Calculations on CsMn2GeI8 (C2/m) with r2SCAN+U+rVV10 yield a field gradient Vzz (Cs) of -5.56 ×10²¹ V/m², a field gradient's asymmetry (Cs) of 0.72, a quadrupole coupling size (Cs) of 0.461 MHz, a highest NQR line (Cs) of 0.093 MHz, a field gradient Vzz (Mn) of -2.99 ×10²¹ V/m² and a field gradient's asymmetry (Mn) of 0.56.